Simulation summary

## wurtzite gallium(III) nitride, lithium–lithium defect pair (Li<sub>Ga</sub>–Li<sub>i</sub>), charge +1, spin 1, about Cs symmetry, nucleus: Ga with 4 N at 1.92 to 1.94 Å, 1.94 Å from the atom with the most spin, mean of 2 alike
DD-PBE0 on HSE06 geometries results
⁶⁹Ga quadrupolar coupling constant C<sub>Q</sub>: 13.6 MHz
N↑ − N↓ in the atom's Voronoi cell: -0.006 electrons